Computed values

Q: What does HISS+SOC give for Hf2N [Pnnm]?
A: The calculated band gap is 0.00 eV.

Q: What does HSE06 give for AsMg8N2Sb3 [Amm2]?
A: The calculated band gap is 0.00 eV.

Task: estimate the HSEsol result for a (101) film of Pd4Si (about 9 Å thick, with Ag for the outermost Pd).
Answer: calculated band gap 0.00 eV

Q: What does HSE06 give for FeNi5W2 [I4/mmm]?
A: The calculated band gap is 0.00 eV.

Task: estimate the HSE06 result for the (110) surface of CaLaCuGa [F-43m] (5.1 Å film).
Answer: calculated band gap 0.00 eV

Task: estimate the HISS+SOC result for a (001)-oriented surface of lutetium(III) telluride (Lu2Te3) [Fddd] (film 12.6 angstroms in thickness).
Answer: calculated band gap 1.78 eV

Q: What does PBEsol give for the (100) surface of Sr2AlO4 [I4/mmm] (9.4 Å film)?
A: The calculated band gap is 0.00 eV.

Task: estimate the r2SCAN result for FeNbScSi2 [C2/m].
Answer: calculated band gap 0.00 eV

Q: What does HSE06 give for Ga2SSe2 (010) [Cm] (film 5.6 angstroms in thickness)?
A: The calculated band gap is 2.72 eV.

Q: What does HSE06 give for Ti6NbBi [Amm2]?
A: The calculated band gap is 0.00 eV.

Q: What does WC give for a (001) film of MgRhZn (about 14 Å thick (on the ordered crystal's own axes), with Cd for the outermost Mg)?
A: The calculated band gap is 0.00 eV.

Task: estimate the HSE06 result for EuFe2Si2 (101) [I4/mmm] (film 10.9 angstroms in thickness).
Answer: calculated band gap 0.00 eV

Q: What does HSE06 give for Br4Cl2MnTl2 (101) [I4/mmm] (film 17.1 angstroms in thickness)?
A: The calculated band gap is 1.19 eV.

Q: What does r2SCAN+D3(BJ)-ATM give for the (100) surface of CaCuAl [Pnma] (3.5 Å film)?
A: The calculated band gap is 0.00 eV.

Task: estimate the HSE06 result for FeZr3 (110) [P4/mmm] (film 6.8 angstroms in thickness).
Answer: calculated band gap 0.00 eV

Q: What does HSE06 give for Pt5Sn (100) [Cmmm] (film 10.0 angstroms in thickness)?
A: The calculated band gap is 0.00 eV.